First-principles data

r2SCAN+rVV10 predicts that tetragonal Eu1 P1 Sn1 (space group P4/nmm) has a plasma frequency of 4.04 eV, a rms Fermi velocity of 5.24 ×10⁵ m/s, a resistivity times mean free path of 22.1 ×10⁻¹⁶ Ω m², a lowest plasma frequency of 2.29 eV, a highest plasma frequency of 4.67 eV and a resistivity times mean free path along best axis of 19.7 ×10⁻¹⁶ Ω m². r2SCAN+rVV10 predicts that hexagonal Ag1 Nd3 Se7 Si1 (space group P6_3) has a formation energy of -1.6 eV/atom. DFT (r2SCAN) gives Pd4CuAu (space group P4/mmm) a field gradient Vzz (Cu) of -0.28 ×10²¹ V/m², a field gradient's asymmetry (Cu) of 0.00, a quadrupole coupling size (Cu) of 1.51 MHz and a highest NQR line (Cu) of 0.755 MHz. DFT (r2SCAN) predicts that cubic Ag2 Cu1 Sn1 (space group F-43m) has a density of 9.49 g/cm³.